Compound & Symmetry & Case & experiment & Functional & Result \\
\hline
BaInSbF & P4/nmm & (201) facet & - & r2SCAN+rVV10 & work function φ 3.33 eV \\
W$_4$Mo$_2$O$_{15}$F$_3$ & P$\bar{3}$m1 & - & - & GGA-PBEsol & magnetic moment 0.00 Bohr magnetons per atom \\
GeSi7C8 & P-4m2 & - & - & HSE06 hybrid DFT & magnetic moment 0.00 Bohr magnetons per atom \\
CrB-type calcium monosilicide & - & - & - & GGA-PBEsol & B$_0$ 57 GPa \\
hexavanadium tridecaoxide & Fmmm & - & V6O13 (phase not stated): band gap 0.12 eV (100 K, insulating phase, approximate, angle-integrated photoemission gap, soft X-ray photoemission) & r2SCAN meta-GGA & calculated band gap 0.00 eV \\
Hf$_2$IrAl$_3$ & Ama2 & (001) facet & - & r2SCAN meta-GGA & surface energy σ 2.15 J/m^2 \\
BaCu$_6$O$_4$ & I4$_1$22 & - & - & r2SCAN+U & G 9 GPa; Young modulus 25 GPa \\
LaZn$_2$ & Imma & - & - & r2SCAN meta-GGA & density ρ 6.75 g/cc; E$_{hull}$ (compound itself excluded from the hull) -47 meV/atom; E$_{coh}$ per atom 2.69 eV per atom; DOS at E$_F$ 0.87 per eV per atom \\